{"formula": "P42/nmc-phase Hf₀.₅Zr₀.₅O₂ whose cation sites are 12.5% Al and whose O sites are 3.12% vacant, the vacancies compensating the dopant", "case": "in-plane cell vectors of the polar phase's (001) plane scaled by -2% biaxial strain, own orientation of lowest energy, one special quasi-random Hf₁₄Zr₁₄Al₄O₆₂ cell", "xc": "r2SCAN+rVV10", "remark": "the tetragonal cell is distorted, and is tetragonal only on average", "mean net Bader charge of Hf [e]": 2.73}